DFT results

| Compound | Method | Remark | Bond dissociation enthalpy at 298 K [kJ/mol] |
|---|---|---|---|
| gas-phase reaction BMe3(CO) → BMe3 + CO | ωB97M(2)//PBE0-D3(BJ) | this method missed its lab check | 6.7 |